Simulation summary

When ScZrN2 (P6_3/mmc) is calculated with r2SCAN meta-GGA, the magnetic moment is 0.00 μ_B/atom.

We ran r2SCAN meta-GGA on Ce2MgCu2 (P4/mbm) (remark: the magnetic order is undecided) and found that its magnetic moment is 0.00 μ_B/atom.

When WMn3Ni12 (Im-3m) is calculated with r2SCAN meta-GGA, the magnetic moment is 1.04 μ_B/atom.

We ran DFT (PBEsol) on enargite (Cu3AsS4) and found that its magnetic moment is 0.00 μ_B/atom.

We ran r2SCAN+rVV10 on BaMnAsF (P4/nmm) and found that its magnetic moment is 0.00 μ_B/atom.

We ran DFT (PBEsol) on TlCu4S3 (P4/mmm) and found that its magnetic moment is 0.00 μ_B/atom.

When SrMg2Cu9 (P63/mmc) is calculated with r2SCAN meta-GGA, the magnetic moment is 0.00 μ_B/atom.

When ScMgCo4B4 (Cmmm) is calculated with r2SCAN meta-GGA, the magnetic moment is 0.00 μ_B/atom.

When Pd(NO3)2 (P2_1/c) is calculated with r2SCAN+rVV10, the magnetic moment is 0.00 μ_B/atom.

When PdAu7 (Fm-3m) is calculated with r2SCAN meta-GGA, the magnetic moment is 0.00 μ_B/atom.

When Mg3Au2Ga3 (Cmcm) is calculated with r2SCAN meta-GGA, the magnetic moment is 0.00 μ_B/atom.

We ran r2SCAN meta-GGA on Ca3BN3 (P4/mmm) and found that its magnetic moment is 0.00 μ_B/atom.

We ran r2SCAN+rVV10 on CdI2-type GeTe2 and found that its magnetic moment is 0.00 μ_B/atom.

When Sc6RuBi2 (P-62m) is calculated with r2SCAN meta-GGA (remark: the magnetic order is undecided), the magnetic moment is 0.07 μ_B/atom.

We ran HSE06 hybrid DFT on MgCdZn2Te4 (I-42m) and found that its magnetic moment is 0.00 μ_B/atom.

We ran r2SCAN+rVV10 on Sc4O5 (I4/m) and found that its magnetic moment is 0.00 μ_B/atom.

When Mg2GeO4 (Imma) is calculated with r2SCAN meta-GGA, the magnetic moment is 0.00 μ_B/atom.

When MnPtSb6 (C2/m) is calculated with r2SCAN meta-GGA, the magnetic moment is 0.00 μ_B/atom.

When Ti4MoIr3 (I4/mmm) is calculated with r2SCAN meta-GGA, the magnetic moment is 0.00 μ_B/atom.

We ran HSE06 hybrid DFT on Na2W2O7 (Cmc2_1) and found that its magnetic moment is 0.00 μ_B/atom.

We ran r2SCAN meta-GGA on Cr5Rh (P4/mmm) and found that its magnetic moment is 0.53 μ_B/atom.

When CoAg24Sn7 (Imm2) is calculated with r2SCAN meta-GGA (remark: the magnetic order is undecided), the magnetic moment is 0.07 μ_B/atom.

We ran r2SCAN meta-GGA on Mg8GaIr7F48 (R-3) (remark: the magnetic order is undecided) and found that its magnetic moment is 0.12 μ_B/atom.

We ran r2SCAN+rVV10 on HgAlSbTe (R3m) and found that its magnetic moment is 0.00 μ_B/atom.